Computed values

| Formula | Case | Theory | Remark | Isotropic ¹⁷O hyperfine coupling [MHz] | Principal ¹⁷O hyperfine value (smallest in size) [MHz] | Principal ¹⁷O hyperfine value (middle in size) [MHz] | Principal ¹⁷O hyperfine value (largest in size) [MHz] |
|---|---|---|---|---|---|---|---|
| amorphous InGaZnO4 of low density (5.53 g/cm³) | O atom (neighbours Ga at 1.91 Å (which has 4 O), Zn at 1.99 Å (4 O), Zn at 1.99 Å (4 O), Zn at 2.07 Å (4 O); 2.94 Å from the defect) at an O vacancy (charge +1; the missing O was bonded to 1 In, 1 Ga and 1 Zn; nearest metals Ga at 1.7 Å, Zn at 1.9 Å, In at 2.3 Å, Ga at 2.8 Å and Ga at 3.3 Å) | LAK on r2SCAN geometries | not checked against measurements; a learned potential made the glass; this form is never the stable one in HSE06 | -42.8 | -32.5 | -32.7 | -63.4 |